clean Mo(110) surface, surface Mo atom (bonded to 10 Mo, and to N of the adsorbate; 0.2 Å above the adsorbate-free surface's top heavy atom; one of 4 alike) beside the adsorbed product of the step Ta(NMe2)5 → Ta(NMe2)4* + NMe2*, θ = 0.89 nm⁻² by r2SCAN on r2SCAN+rVV10 geometries (remark: the product may have lower forms) -> Bader charge of Mo (ground state) 0.13 e, Bader charge of Mo (with the core hole, counting its charge) -0.33 e, range of the initial-state Mo 3d5/2 shifts over the like atoms (highest less lowest) 0.10 eV